Computed values

formula, space group, functional, result
BiMg2InN4, Pmn21, DFT-HSE06, formation energy per atom -0.04 eV atom⁻¹
Pa₃Al, I4/mmm, DFT-r2SCAN, bulk elastic modulus 99 GPa
Cu₃In(21-30), P6₃/mmc, DFT-r2SCAN, γ_surf 1.15 J m-2
Sc₃RuSi₃, Pnma, DFT-r2SCAN, "relative spread of the superconducting gap over the Fermi surface (r2SCAN, with any SOC correction) 47 %; intrinsic London penetration depth from r²SCAN, with any correction for spin-orbit coupling 125 nm; clean-limit coherence length (r2SCAN, with any SOC correction) 182 nm; λ × mean-squared phonon energy from r2SCAN (SOC correction included, if any) 323 meV²; Allen–Dynes logarithmic average frequency 21.1 meV"